Calculated properties

* Ta$_{2}$Cr$_{3}$Ni [#166]: RPA@PBEsol (remark: doubtful: it includes the strain energy of another functional's geometry) ΔE$_{f}$ -0.1 eV per atom
* Ag$_{2}$ZrCl$_{6}$ [#148]: DFT (LDA) Voigt–Reuss–Hill shear modulus 10.34 GPa, Young's modulus E in the Hill approximation 28.11 GPa, stiffness matrix element C11 48.77 GPa, stiffness matrix element C12 26.37 GPa, stiffness matrix element C13 24.89 GPa